Calculated properties

| crystal | system | functional | average Ir 4f7/2 binding energy in the initial-state approximation [eV] | maximum Ir 4f7/2 BE difference between sites (initial-state estimate) [eV] |
|---|---|---|---|---|
| L12 TiIr₃ | element: Ir | r²SCAN, initial state alone | 60.03 | 0.00 |